Crystal & Symmetry & Case & Method & Remark & Result \\
\hline
amorphous SiO2 with 4.1 OH per nm² & - & band of the symmetric C-H stretch of CH3 bonded to N (3 modes per cell) at the reacting site after the step O-H* + Hf(NEtMe)4 → O-Hf(NEtMe)3* + HNEtMe, 1.5 nm² cell & rev-vdW-DF2 & not checked against measurements; one small patch, and a learned potential made the glass; the product may have lower forms & infrared intensity per cell for polarization perpendicular to the surface 80 km/mol \\
amorphous oxide with a metal composition of In:Ga:Zn = 2:1:1 & - & Ga atom (bonded to 4 O; 3.19 Å from the defect) at interstitial H (charge -1; as a hydroxyl; nearest metals In at 2.5 Å, Zn at 2.5 Å, In at 2.6 Å, In at 2.6 Å and Zn at 2.7 Å) & r²SCAN & not checked against measurements; a learned potential made the glass; metals trap two of the electrons, and in HSE06 such forms are almost never as stable as charge +1; without the cell's charged background, about 0.2 eV higher per unit of positive charge; with the core hole its sign may differ & initial-state chemical shift of the Ga 1s binding energy from its mean in the defect-free film -0.07 eV; Ga 1s BE shift (initial state only, same atom, defective minus pristine) -0.19 eV \\
Ru(0001) (clean surface) & - & reaction C4H7O* + H2 → butanal + H* at a full inhibitor layer of butanal (bound by butanal → C4H7O* + ½ H2; 3.8 per nm²), 1.57 nm² periodic slab model & r2SCAN+rVV10 & this method missed its lab check on layers' densities and losses; includes a rearrangement of the surface; the adsorbed molecule has a nearly broken bond & activation barrier relative to the adsorbed state 0.04 eV \\
gaseous OsMe3⁻ & - & singlet, anion of: trimethylosmium & PBE0-D3(BJ)//ωB97X-D3(BJ) & - & singlet–triplet splitting ΔE$_{ST}$ (triplet minus singlet, no ZPE) 0.32 eV \\
Si$_{0.5}$Ge$_{0.5}$(100)-(2×1) slab with one H adsorbed on each atom of the surface dimers & - & reaction Si-H* + SiMe3(NMe2) → Si-SiMe3* + HNMe2 (SiMe3(NMe2) = (dimethylamino)trimethylsilane), supercell area 1.22 nm², p$_{gas}$ = 10 Pa & transition-state theory on r2SCAN+rVV10 & this method missed its lab check on sticking probabilities; one random arrangement of the alloy; with estimated vibrations & log10 of the first-order pre-exponential factor for reaction of the adsorbed species in s⁻¹ at 250 °C 11.0; log10 of the rate constant from the adsorbed state in s⁻¹ at 250 °C -1.8 \\
zinc monoxide & - & Au-for-Zn substitution, charge state -1, off-center Au, free-carrier scattering neglected, defect concentration 1×10²⁰ cm⁻³ & r2SCAN + T-matrix and Boltzmann transport & this method missed its lab check on dopants that give free carriers; the defect's scattering is probably a little low & κ$_{lat}$ perpendicular to c at room temperature 21.8 W m⁻¹ K⁻¹; κ$_L$ ∥ c at room temperature 26.3 W m⁻¹ K⁻¹ \\
reduced-density amorphous InGaZnO$_4$ (ρ = 5.24 g cm⁻³) & - & O atom (neighbours Ga at 1.82 Å (which has 4 O), Ga at 1.85 Å (4 O), Ga at 2.01 Å (4 O); 2.6 Å from the defect) at interstitial H (charge -1; as H on metal; nearest metals Ga at 1.6 Å, In at 2.7 Å, Ga at 2.7 Å, Ga at 2.9 Å and Zn at 2.9 Å) & r²SCAN & not checked against measurements; a learned potential made the glass; usually not the lowest form at this charge; without the cell's charged background, about 0.2 eV higher per unit of positive charge; with the core hole its sign may differ & initial-state chemical shift of the O 1s binding energy from its mean in the defect-free film 0.10 eV; O 1s BE shift (initial state only, same atom, defective minus pristine) -0.53 eV \\
the gas-phase dissociation ZrCl2(NH2)⁺ → ZrCl(NH2)⁺ + Cl & - & - & ωB97M-V//ωB97X-D3(BJ) & not checked against measurements & dissociation energy D_0 4.81 eV \\
amorphous In-Zn oxide (In:Zn = 1:2) & - & Zn atom (bonded to 4 O at 1.95 to 1.99 Å), defect-free, quenched sample 1 & r²SCAN & such values missed their lab check; a learned potential made the glass & zinc-67 quadrupolar coupling C_Q 6.7 MHz; quadrupolar asymmetry 0.80 \\
gas-phase release of a singly charged fluorine cation from RuF3(NH2)⁺ to form RuF2(NH2) & - & - & ωB97M-V//ωB97X-D3(BJ) & not checked against measurements; a ground state's spin is unsure & dissociation energy D_0 11.12 eV \\
WSi2 & I4/mmm & randomly placed W atoms on Si sites, 5.8 per 100 lattice sites, or 9% of the Si sites, atoms at rest, averaged over directions & r2SCAN + Kubo-Greenwood on PBEsol geometries & not checked against measurements; the true value may be far higher, owing to localization; the host has few or slow carriers, so it may be off severalfold; spin-orbit coupling, which is left out, would probably raise it & ρ$_{res}$ 360 uOhm cm; specific residual resistivity of the defects ρ$_0$/c 62 μΩ cm per % of sites \\
free pair of neutral neon and magnesium atoms & - & lowest-energy electronic solution found, classical scattering integral over the repulsive part of the pair potential, energy as E$_{CM}$ & scalar-relativistic r2SCAN & not checked against measurements & MTCS at 100 eV 2.27 Å²; MTCS at 300 eV 1.15 Å²; MTCS at 1000 eV 0.465 Å²; MTCS at 3000 eV 0.185 Å² \\
wurtzite ZnO with Si on 4.17% of the cation sites and compensating vacancies on 4.17% of the cation sites & - & stress-free, one quasi-random Zn44Si2O48 cell & HSE & not checked against measurements & piezoelectrically stiffened longitudinal sound velocity along the c axis 6.21 km/s \\
gas-phase dissociative electron attachment e⁻ + Ga(allyl)Me2 → GaMe2⁻ + allyl & - & - & B2GP-PLYP-D3(BJ)//ωB97X-D3(BJ) & not checked against measurements & E$_{th}$ (thermochemical, 0 K) 1.66 eV \\
the gas-phase dissociative ionization e⁻ + SiHBr3 → SiBr3⁺ + H + 2 e⁻ & - & - & PBE0-D3(BJ)//ωB97X-D3(BJ) & not checked against measurements & E$_{th}$ (thermochemical, 0 K) 11.20 eV \\
beta-gallium sesquioxide & C2/m & C-Ti pair (C$_{O}$–Ti$_{Ga}$), lowest-energy structure taken separately for each charge & r²SCAN & not checked against measurements & lowest principal elastic dipole moment at charge +1 and E$_F$ = E$_v$ (positive sign: defect expands the lattice) -3.9 eV; elastic dipole tensor, middle principal component, q = +1, E$_F$ at VBM, positive if the defect expands the lattice 9.1 eV; most positive principal value of the elastic dipole tensor for charge state +1, Fermi level pinned at the VBM (positive for an expansive defect) 11.3 eV \\
Pd3Tl2Se2 & R-3m & r2SCAN structure & LAK + Boltzmann transport with a constant mean free path & the same calculation in r2SCAN missed its lab check & apparent charge-carrier density from the modulus of the mean Hall constant at 295 K 4.55 ×10²² cm⁻³; μ$_{Hall}$/ℓ (T = 295 K, MFP ℓ in nm) 0.573 cm2/V·s \\
pristine NiAl(110) & - & O atom (bonded to H, and to 2 Al and Ni of the surface) of intact adsorbed OH, θ = 1.08 nm⁻² & r2SCAN ΔSCF on r2SCAN+rVV10 geometries & its lab check passed, but had no case like this & oxygen 1s electron binding energy below the Fermi level after calibration against a single experimental peak 532.35 eV \\
amorphous oxide with a metal composition of In:Ga:Zn = 3:1:1 & - & In atom (bonded to 5 O; 3.74 Å from the defect) at an O vacancy holding one H (charge -1; as H on metal; the missing O was bonded to 2 In and 1 Zn; nearest metals Ga at 1.1 Å, Zn at 1.8 Å, Zn at 2.0 Å, In at 3.3 Å and Zn at 3.4 Å) & r²SCAN & such values missed their lab check, which had only other elements; a learned potential made the glass; it may ionize in a larger cell; metals trap two of the electrons, and in HSE06 such forms are almost never as stable as charge +1 & ¹¹⁵In nuclear quadrupole coupling constant (C_Q) 307 MHz; quadrupolar asymmetry 0.54 \\
bare Cu(111) slab & - & O atom (in CO; bonded to C) of the adsorbed product of the step Mo(CO)6 → Mo(CO)5* + CO*, θ = 1.14 nm⁻² & RPBE ΔSCF on r2SCAN+rVV10 geometries & not checked against measurements; the product may have lower forms & shift in oxygen 1s binding energy, referred to the vacuum level by adding the adsorbate-free surface's work function, from that of oxygen bonded to carbon in molybdenum hexacarbonyl vapor -3.64 eV \\
the reaction Ir(EtCp)(chd)* → Ir(chd)* + (EtCp)* on Ir(111) precovered with 1.2 (EtCp) per nm² & - & 1.61 nm² cell, chd: 1,3-cyclohexadiene & rev-vdW-DF2 & this method missed its lab check on clean surfaces' barriers; DFT didn't follow the whole path; the saddle is mainly another motion than the bond's breaking & activation energy (E$_a$) relative to the adsorbed reactant state 0.70 eV \\
Ag at the Σ13 symmetric tilt grain boundary of bcc Mo with boundary plane (431) and tilt axis [$\bar{1}$11] & - & Γ = 1/1.01 atoms/nm² & r²SCAN & not checked against measurements & segregation energy to the free surface, referenced to a substitutional solute in bulk Mo, without solute migration to another surface site after cleavage (negative favours segregation) -1.71 eV \\
gaseous Mo(NtBu)2Cl & - & name: bis(tert-butylimido)chloromolybdenum & ωB97M-V without VV10//ωB97X-D3(BJ) & - & molecular dipole moment 3.76 D \\
gas-phase oxidative addition RhCp + CH3CH2I → Rh(C2H5)CpI & - & - & ωB97X-D3(BJ) & - & Hirshfeld partial charge on the Rh atom of the first reactant 0.23 e; length of the carbon–iodine bond that reacts in the second reactant 2.13 Å; C-I Mayer BO (reacting bond, reactant 2) 1.03; Hirshfeld stockholder charge on the C atom where the second reactant reacts -0.08 e \\
SiI$_2$OCH(CH$_2$N(CH$_3$)$_2$)(CH$_3$) adsorbed at the δ-Ni$_2$Si(100) facet terminated by nickel atoms (cell edges ordered b < a < c) & - & - & rev-vdW-DF2 & - & adsorbate O–Si bond length 1.67 Å; max. Si-I bond length (adsorbate) 2.73 Å \\
La_Hf–V_O pair at the 180° domain wall lying in the (010) plane of the polar o-phase (Pca2₁) of Hf$_{0.5}$Zr$_{0.5}$O$_2$ & - & with the tetragonal pattern reversed and the polar layers in register, which is locally Pbca, cations ordered in planes that alternate along c, charge +1, defect at (0, 0, 0) and (-0.25, -0.25, -0.25) of the non-polar parent's cell, 3-fold O site, one defect per 53 Å² of wall & HSE06 on r2SCAN+rVV10 geometries & not checked against measurements; uncorrected for its images' field, which can attract the wall & defect–domain-wall binding energy (positive = attractive) -0.021 eV; absolute value of the defect energy difference between the two domains 1.300 eV \\
breakdown of Al(C$_2$H$_5$)I already adsorbed on Al-terminated θ-CuAl$_2$(001) into co-products AlI* and C$_2$H$_5$* & - & - & optB88-vdW//rev-vdW-DF2 & the same calculation in rev-vdW-DF2 missed its lab check & activation energy (E$_a$) relative to the adsorbed reactant state 0.55 eV \\
intermediate in the aqueous cleavage of the Si-C bond of Si(CH2SiH3)F2-CH2SiH3 (a cluster model of SiC or SiCO) by acid hydrolysis with H3O⁺ & - & 3 further explicit waters, etchant at 1 mol/L, direct path with no adduct; at this point: with the bond whole & B3LYP-D4/C-PCM & - & Si–C_LG distance (LG: leaving group) 1.914 Å \\
rock-salt MgO supercell with 2 of its 16 Mg atoms replaced by Ba & - & one quasi-random cell, stress-free, space group Fmm2, pseudocubic axes a ≤ b ≤ c & GGA-PBEsol & the same calculation in r2SCAN+rVV10 missed its lab check; the rock-salt cell is partly reconstructed & soft-mode frequency (E ∥ a) 332 cm^-1; soft-mode frequency ω$_s$ in the b direction 276 cm^-1; soft-mode frequency along the c axis 276 cm^-1; proportion of the ionic dielectric response along a arising from the soft phonon 0.15; Δε$_{soft}$/ε$_{ion}$ along b 0.10; relative weight of the soft mode in the phonon part of the permittivity (E ∥ c) 0.10 \\
Rh(111) with a terrace F coverage of 9.1 nm⁻² & - & etch step *RhF + *F → RhF2(g) (the Rh is an adatom, and takes F from the terrace), in-plane supercell area: 0.99 nm2 & r2SCAN+rVV10 & not checked against measurements; another form of the site takes a further ligand with no barrier; its electronic state is in doubt; r2SCAN+rVV10's magnetism here may be an artefact; the open-shell product is less sure & ΔE$_r$ for forming the separated products 1.48 eV \\
interstitial O in a stack of amorphous Al2O3 between Ru(0001) electrodes & - & 1.4 Å from the electrode's outer plane at interface 1, 10.5×10¹³ per cm² & HSE & one site in one model; includes a wider rearrangement of the stack; run without spin; only its sign was checked against measurements & electron barrier shift (positive for an increase in effective work function) -0.18 eV \\
gas-phase reaction Zr(OH)3 → Zr(OH)2 + OH & - & - & CCSD(T)//PBE0-D3(BJ) & not checked against measurements; a ground state's spin is unsure & BDE_298 551.3 kJ mol⁻¹ \\